Calculated properties

According to r2SCAN with HSE06 band edges, crystalline W3ScN4 on a-HfO2, with 4.5 interfacial O atoms per nm² (remark: a learned potential made the glass; doubtful) has a Schottky barrier to the valence band of 3.616 eV.
At the r2SCAN with hybrid band edges level, the 4H-SiC–a-Lu0.6La0.4O1.5 interface (remark: a learned potential made the glass) shows a hole tunneling barrier of 2.102 eV.
According to r2SCAN with HSE06 band edges, largely disordered LuNb on a-Al2O3, with 4.5 interfacial O atoms per nm² (remark: a learned potential made the glass; doubtful) has a Schottky barrier to the valence band of 5.22 eV.
At the r2SCAN with HSE06 band edges level, largely disordered HfPt on amorphous HfO2 (remark: a learned potential made the glass; doubtful) shows a Schottky barrier to the valence band of 4.363 eV.
According to r2SCAN with HSE06 band edges, crystalline Zr3AlN4 on a-Al2O3, with 7 interfacial O atoms per nm² (remark: a learned potential made the glass; doubtful) has a Schottky barrier to the valence band of 3.806 eV.
At the r2SCAN with HSE06 band edges level, crystalline TaW on a-ZrO2, with 4.5 interfacial O atoms per nm² (remark: a learned potential made the glass; doubtful) shows a Schottky barrier to the valence band of 3.802 eV.
According to r2SCAN with HSE06 band edges, crystalline Zr3NbN4 on a-HfO2 (remark: a learned potential made the glass; doubtful) has a Schottky barrier to the valence band of 4.505 eV.
At the r2SCAN with HSE06 band edges level, largely disordered Ti3Ca on amorphous HfO2 (remark: a learned potential made the glass; doubtful) shows a Schottky barrier to the valence band of 4.557 eV.
According to r2SCAN with HSE06 band edges, crystalline TaZr on a-HfSiO4, with 7 interfacial O atoms per nm² (remark: a learned potential made the glass; doubtful) has a Schottky barrier to the valence band of 4.858 eV.
At the r2SCAN with HSE06 band edges level, largely disordered HfLa on a-ZrO2, with 7 interfacial O atoms per nm² (remark: a learned potential made the glass; doubtful) shows a Schottky barrier to the valence band of 4.488 eV.
According to r2SCAN with HSE06 band edges, crystalline Ti3HfN4 on amorphous HfO2 with 4.5 O/nm² between them (remark: a learned potential made the glass; doubtful) has a Schottky barrier to the valence band of 3.34 eV.
According to r2SCAN with hybrid band edges, the 4H-SiC–a-B0.9P0.1O1.6 interface (remark: a learned potential made the glass) has a hole tunneling barrier of 3.838 eV.
At the r2SCAN with HSE06 band edges level, FeMo on a-ZrO2 (remark: a learned potential made the glass; doubtful) shows a Schottky barrier to the valence band of 3.799 eV.
At the r2SCAN with HSE06 band edges level, crystalline HfTa on amorphous ZrO2 with 2 O/nm² between them (remark: a learned potential made the glass; doubtful) shows a Schottky barrier to the valence band of 4.191 eV.
According to r2SCAN with HSE06 band edges, crystalline Ta3ZrC4 on a-HfO2, with 4.5 interfacial O atoms per nm² (remark: a learned potential made the glass; doubtful) has a Schottky barrier to the valence band of 4.047 eV.
According to r2SCAN with HSE06 band edges, crystalline CuIr on a-Al2O3, with 4.5 interfacial O atoms per nm² (remark: a learned potential made the glass; doubtful) has a Schottky barrier to the valence band of 2.432 eV.
According to r2SCAN with HSE06 band edges, largely disordered Al3Pt on a-ZrO2, with 7 interfacial O atoms per nm² (remark: a learned potential made the glass; doubtful) has a Schottky barrier to the valence band of 4.394 eV.
At the r2SCAN with HSE06 band edges level, crystalline CuPt on amorphous Al2O3 with 2 O/nm² between them (remark: a learned potential made the glass; doubtful) shows a Schottky barrier to the valence band of 2.354 eV.